DFT results

An S atom (bonded to 3 F, and to O of the surface) of intact adsorbed SF4 on OH-terminated m-HfO2(-111) (terminal OH: 2.3 nm⁻², bridging OH: 2.3 nm⁻²) (coverage = 0.76/nm2) was studied in HSE06 ΔSCF on r2SCAN+rVV10 geometries (remark: its lab check passed, but had no case like this; partly dissociated, with a bond stretched by over 18%; at best metastable, as a reacted form is lower; less sure, as electrons probably drifted into a level that the hole pulls down; functionals disagree widely), where its E_B(S 2p3/2) (adsorbate-free surface E_vac = 0, calibrated to one experimental line) equals 175.81 eV.